Q: What does HSE give for KCl$_{2}$F [R3m, #160]?
A: The electronic permittivity is 2.17, the lowest optical vibration at Γ is 49 cm⁻¹ and the highest vibration at Γ, with the longitudinal shift is 477 cm⁻¹.